Calculations on Ba4Bi2O (space group I4mm, tetragonal) with HSE06 yield a calculated energy band gap of 1.07 eV.
With GW (G0W0 from r²SCAN), we obtain for rock-salt CaS (space group Fm-3m) (start: r²SCAN) a calculated energy band gap of 4.42 eV. Experiment gives it a band gap of 4.4 eV (indirect).
With DD-RSH-CAM with spin-orbit coupling, we obtain for scheelite-type NaIO4 (space group I41/a, tetragonal) a calculated energy band gap of 6.51 eV.
With DD-r²SCANH, we obtain for quartz-type BPO4 (space group P3121) a calculated energy band gap of 11.75 eV.
With r2SCAN, we obtain for SmAg2Sn2 (space group I4/mmm, tetragonal) (remark: 4f levels left out) a calculated energy band gap of 0.00 eV.
Calculations on AgZnVS4 (space group I-4, tetragonal) with HSE06 yield a calculated energy band gap of 1.29 eV.
Calculations on thortveitite-type Sc2Ge2O7 with PBE yield a calculated energy band gap of 4.17 eV.
Calculations on Hg9Te8 (space group P3m1) with r2SCAN yield a calculated energy band gap of 0.00 eV.
With r²SCAN+rVV10, we obtain for Cs2HgSnPo4 (space group C222, orthorhombic) a calculated energy band gap of 0.00 eV.
With HSE06, we obtain for LaCuZnAs2 (space group Cm, monoclinic) a calculated energy band gap of 0.31 eV.
Calculations on CsPbCl3 (space group P213, cubic) with HSE06 yield a calculated energy band gap of 4.09 eV.
Calculations on Rb2O (space group Pnma, orthorhombic) with an optimally tuned hybrid with spin-orbit coupling yield a calculated energy band gap of 4.02 eV.
With HSE06, we obtain for Er(OH)3 (space group P63/m, hexagonal) (remark: 4f levels left out) a calculated energy band gap of 5.61 eV.
With PBE+U, we obtain for NiAuF6 (space group R-3, rhombohedral) a calculated energy band gap of 0.53 eV.
Calculations on Cs2KP (space group P63/mmc, hexagonal) with HSE06 yield a calculated energy band gap of 0.80 eV.
Calculations on RbHgScF6 (space group Pmmm, orthorhombic) with HSE06 yield a calculated energy band gap of 3.96 eV.